- SnCaS2 (No. 123), +3% biaxial strain in the (001) plane: hybrid DFT (HSE06) mean atomic volume 25.1 Å³/atom
- Ga7P2As3Sb2 (No. 160): PBEsol+D3(BJ) (remark: doubtful: it includes the strain energy of another functional's geometry) formation energy from the elements -0.19 eV per atom